Crystal  Space group  Case  Method  Remark  Result  experiment
LiNO2  Imm2  -  PBE+D3(BJ)  -  volume 10 Å³/atom  -
SiO2  R32  (10-10) surface, 9.3 Å film  DFT-PBE  -  ionization potential 7.9 eV  SiO2 (amorphous): ionisation energy 9.4 eV
L21 Co2FeSi  -  Mn at the Fe position (MnFe), 1 in 8  r2SCAN+rVV10  doubtful  density of states within about 0.4 eV of the Fermi level 0.237 states/eV per atom; spin polarisation near the Fermi level 25.09 %  -
ZrSiC2  P3m1  Ga at the Si position (GaSi) (site 1 of 3), 16.7% Ga  DFT (LDA)  -  computed gap between filled and empty levels 0.000 eV  -
W2Si3Ge  Amm2  -  DFT-r2SCAN  -  formation energy -0.2 eV/atom  -
SnSiS4  P-4m2  As substituting for S (next to 2 Si), 1 in 16  PBE+D3(BJ)  -  computed gap between filled and empty levels 0.000 eV  -
GaAlAs2 (11-20) surface  P3m1  4.0 Å film  PET-OMat-S (machine-learned potential)  -  surface energy 0.5 J/m2  -
PtCdAl4 (11-20) surface  R-3m  8.5 Å film  PET-OMat-S (machine-learned potential)  -  surface energy 1.0 J/m2  -
Bi4Se3Te3  Pm  neutral Bi vacancy (VBi) (site 6 of 8), 40-atom cell  PBE+D3  -  computed widest gap near the Fermi level 0.301 eV; computed gap between filled and empty levels 0.000 eV  -
gold(III) sulfide (Au2S3)  Fdd2  (010) surface, 7.2 Å film  HSE06@PBE  -  electron affinity 4.7 eV  -
Ti2Mo2C3  R3m  neutral Mo-on-Ti antisite (MoTi) (site 2 of 2), 28-atom cell, from the pure elements  LAK  doubtful: it includes the strain energy of another functional's geometry  formation energy 0.9 eV  -
TiVO4 (010) surface  Cmmm  13.2 Å film  DFT-PBE  -  mean distance to the nearest neighbour 1.874 Å; distance between the film's outermost nuclei 12.48 Å; shortest distance between two atoms 1.786 Å  -
CaCu5-type YNi5  -  Fe at the Ni position (FeNi) (6-fold site), 10% Fe  DFT-r2SCAN  -  density of states within about 0.4 eV of the Fermi level 0.871 states/eV per atom; spin polarisation near the Fermi level -56.19 %; net spin moment of the cell 6.501 μB; largest spin moment on one atom 2.936 μB  -
Ga4AsSb3  R3m  -  r2SCAN+D3(BJ)  -  density of states within about 0.4 eV of the Fermi level 0.033 states/eV per atom  -
gallium antimonide (GaSb)  -  (110) surface, 8.6 Å film  DFT-PBEsol  -  surface energy 0.6 J/m2  -
bismuth oxyselenide (Bi2O2Se)  I4/mmm  (101) surface, 11.1 Å film  DFT-PBEsol  -  mean distance to the nearest neighbour 2.354 Å; distance between the film's outermost nuclei 9.615 Å; shortest distance between two atoms 2.158 Å  -
Ni3Cu3Sn2  P-6m2  -  MACE-MPA-0 (machine-learned potential)  -  shear modulus (Hill average) 49.57 GPa; Young's modulus (Hill average) 131.8 GPa; elastic constant C11 185.7 GPa; elastic constant C12 93.54 GPa; elastic constant C13 96.06 GPa; elastic constant C33 224.5 GPa  -
Be2Zn3SeSTe3  Pm  -  DFT-PBE  -  hole mass (harmonic mean over directions) 0.278 m_e; energy of mixing from Be2Zn3Se2Te3 and Be2Zn3S2Te3 in the Cm structure 0.717 meV/atom  -
Zn3CdTe4  P-43m  -  vdW-DF-cx  -  computed band gap 1.0 eV  -
HfZrN2 (11-20) surface  P-6m2  4.7 Å film  DFT-PBEsol  -  work function 3.7 eV  -
Ge4Si  C2/m  neutral Si-on-Ge antisite (SiGe) (site 4 of 4), 30-atom cell  DFT-PBE  -  computed gap between filled and empty levels 0.197 eV  -
SbAs3P4  P1  -  PBE+D3(BJ)  -  formation energy 0.1 eV/atom  -
TiNiSi2  P4/mmm  Co at the Ni position (CoNi), 1 in 8  DFT-PBE  -  density of states within about 0.4 eV of the Fermi level 0.543 states/eV per atom  -
Y2Sc3N5  C2/m  neutral N vacancy (VN) (site 3 of 3), 30-atom cell, from the pure elements  DFT-PBEsol  -  formation energy 3.2 eV  -